Simulation summary

Task: estimate the ωB97M-V/SMD//B3LYP-D4 result for the first intermediate in the aqueous oxidation of the Si-Si bond of SiH2(OH)-SiH2OH (a cluster model of silicon) by H2O2 (3 further explicit waters, etchant at 1 mol/L, multistep oxidation; at this point: adduct).
Answer: Si-Si Wiberg bond order (bond to the leaving group) 0.90, intrinsic atomic orbital charge on the central Si 0.88 e and intrinsic atomic orbital charge on the leaving Si 0.70 e

Q: What does r²SCAN + Landauer transport give for fcc-Ir Σ9(114) GB (symmetric tilt, [1-10] axis) (remark: this method missed its lab check; a lower structure may exist)?
A: The specific resistance is 0.553 fΩ m², the mean electron reflection probability is 53.1 % and the Landauer conductance per area is 0.9600 ×10¹⁵ S/m².

Task: estimate the PBEsol result for wurtzite ZnO alloyed with Mg at 33.3% of the cation sites ((0001) film at +2% biaxial strain, one quasi-random Zn32Mg16O48 cell) (remark: the same calculation in HSE06 missed its lab check).
Answer: theoretical band gap (counting any defect levels) 1.48 eV

Task: estimate the HSE06 (partly with r²SCAN force constants) + T-matrix and Boltzmann transport result for a substitutional aluminum dopant in diamond (C) (charge -1, no free-carrier scattering, 1e20 defects/cm³) (remark: the same calculation in r2SCAN missed its lab check on dopants that give free carriers).
Answer: lattice thermal conductivity at 200 K 1830 W/(m K), lattice thermal conductivity at 400 K 648 W/(m K) and lattice thermal conductivity at 600 K 505 W/(m K)

Q: What does r²SCAN with semicore states give for an In atom (bonded to 6 O at 2.03 to 2.37 Å) in non-crystalline In–Ga–Zn oxide with [In]:[Ga]:[Zn] = 2:1:3 (defect-free, quenched sample 2) (remark: such values missed their lab check, which had only other elements; a learned potential made the glass)?
A: The quadrupole coupling C_Q of ¹¹⁵In is -307 MHz.

Task: estimate the transition-state theory on rev-vdW-DF2 on r²SCAN+rVV10 geometries result for a single helium atom on a suspended graphene membrane with one six-membered ring removed and the 6 pore-rim atoms replaced by nitrogen (remark: not checked against measurements; rough, by a factor of ten or more; no tunnelling).
Answer: log10 of the rate of crossing the barrier through the sheet in s⁻¹ (per opening, from the gas at 1 bar, 25 °C) 5.9 and log10 of the rate of crossing the barrier through the sheet in s⁻¹ (per opening, from the gas at 1 bar, 400 °C) 6.9

Task: estimate the rev-vdW-DF2//r²SCAN+rVV10 result for tris(acetylacetonato)ruthenium adsorbed on a full inhibitor layer of bis(dimethylamino)dimethylsilane (bound by SiMe2(NMe2)2 + H* → SiC4H12N* + C2H7N; 0.7 per nm²) on model SiOCH: methylated a-SiO2, 2.8 Si-CH3 nm⁻², 1.4 OH nm⁻² (1.45 nm² cell) (remark: not checked against measurements; crowded by its periodic images; one patch of a glass that a learned potential made; the slab may have a lower form).
Answer: molecular adsorption energy (negative if bound) -0.95 eV

Task: estimate the r²SCAN+rVV10 result for H2S adsorbed on the bare (111) facet of Pt (coverage 0.94 per nm², intact).
Answer: shortest bond from adsorbate S to surface Pt 2.28 Å and largest change in S-H bond length on adsorption 0.015 Å

Q: What does r²SCAN on r²SCAN+rVV10 geometries give for an N atom (in CH5GaN; bonded to 2 H and Ga; accepting 2 H bonds from N, donating an H bond to N) of the adsorbed product of the step N-GaMe2* + NH3 → N-GaMe(NH2)* + CH4 (earlier: GaMe3 binds at N-H and loses Me as CH4) on β-Si3N4(0001) slab terminated by 6.0 NH2 and 6.0 NH per square nanometer of surface (coverage 0.67 per nm²) (remark: the product may have lower forms)?
A: The Bader charge of N (ground state) is -1.43 e, the Bader charge of N (with the core hole, counting its charge) is -1.29 e and the adsorbate's gain of Bader electrons with the core hole (which overstates the charge transfer) is 0.26.

Q: What does HSE06 give for oxygen interstitial in a-InGaZnO4 (at a site where it rests at charge 0 as a peroxide ion, with O bonded to Ga at 1.88 Å, Zn at 1.98 Å, and O bonded to Zn at 2.02 Å, In at 2.45 Å, Fermi level at the conduction band minimum, against ½O2) (remark: a learned potential made the glass; not checked against measurements, and a related check on crystals missed; a single hole may be bound too weakly; one site in one model; includes a lasting rearrangement of the glass)?
A: The formation energy (charge -1) is 0.07 eV.

Task: estimate the ωB97M-V//ωB97X-D3(BJ) result for the gas-phase reaction VO(NH2)2⁻ → VO(NH2) + NH2⁻ (remark: not checked against measurements; unsure, as CCSD(T) disagrees).
Answer: dissociation energy at 0 K 4.21 eV

Task: estimate the rev-vdW-DF2 result for the reaction CH2C(O)O* + O* → CHC(O)O* + OH* on Mo(110) (remark: not checked against measurements).
Answer: reaction energy (each species adsorbed separately) 1.13 eV

Q: What does r²SCAN+rVV10 give for one W adatom on unsupported graphene with a divacancy whose 4 edge carbons are replaced in alternation by N and O (remark: not checked against measurements; a trap on the path costs more to leave; assumes that the spin changes freely; leaving the opening costs more)?
A: The barrier to pass through the sheet from where it lands is 2.32 eV.

Q: What does PBEsol on r²SCAN geometries give for iron diffusing by the vacancy mechanism in tetragonal TiAl3 in #139 (on Al's site, paired with a vacancy of Al) (remark: not checked against measurements)?
A: The solute-vacancy binding energy (positive if they attract) is 0.25 eV.

Q: What does r²SCAN+rVV10 give for (2,4-dimethylpentadienyl)(ethylcyclopentadienyl)ruthenium adsorbed on a full inhibitor layer of 3-hexyne (bound by hexyne → C6H9* + ½ H2; 3.2 per nm²), less one molecule per cell, on bare ruthenium(0001) (1.57 nm² cell) (remark: not checked against measurements)?
A: The molecular adsorption energy (negative if bound) is -0.63 eV.

Task: estimate the r²SCAN result for Cl on O's site next to interstitial O in monoclinic ZrO2 in P21/c (in its lowest form at each charge) (remark: the supercell may bias an open shell's anisotropy; not checked against measurements).
Answer: slope of the formation energy with tensile biaxial strain in the (001) plane (charge -2, Fermi level at the valence band top) -155 meV/% and slope of the formation energy with tensile strain under uniaxial stress along [100] (charge -2, Fermi level at the valence band top) -78 meV/%